{"compound": "ScHf4N", "space_group": "C2/c", "system": "(100) surface", "method": "r²SCAN", "adsorption energy of H by r2SCAN [eV]": -1.33}
{"compound": "α-gadolinium metal", "method": "r²SCAN", "shear modulus [GPa]": 26, "Young's modulus [GPa]": 63, "measured": "shear modulus = 22.3 GPa (low reliability), Young's modulus = 54.8 GPa (α (hcp), 300 K)"}
{"compound": "CuAuInAlSe₄", "space_group": "I4̄", "system": "(1 2 1) slab", "method": "r2SCAN+rVV10", "surface energy [J/m2]": 0.5}
{"compound": "InSb₃Te₆", "space_group": "R3m", "method": "HSE06+D3", "density [g/cm³]": 6.93, "energy above competing phases [meV/atom]": 4}
{"compound": "MgTi₁₁B₂₄", "space_group": "R3̄m", "method": "r²SCAN", "shear modulus [GPa]": 262, "Young's modulus [GPa]": 583}
{"compound": "YW₁₅Rh₄₈", "space_group": "Fmm2", "method": "PBEsol", "energy of formation [eV/atom]": -0.3}
{"compound": "Ti₅B₆", "space_group": "Cmmm", "system": "NSP calculation", "method": "r2SCAN+rVV10", "density [g/cm³]": 4.61, "cohesive energy [eV/atom]": 6.64, "states at Fermi level [per eV per atom]": 0.352}
{"compound": "TbPd₅Sn", "space_group": "P4/mmm", "method": "r²SCAN", "remark": "4f moments left out", "net moment [μB/atom]": 0.0}